DFT results

r2SCAN meta-GGA run on Cu6IO8Br (space group Fm-3m) finished: separation of the two highest valence bands in the VBM spin channel = 0.08 eV
r²SCAN+U run on BiMn2O2(AsO4) (space group Pnma) finished: separation of the two highest valence bands in the VBM spin channel = 0.03 eV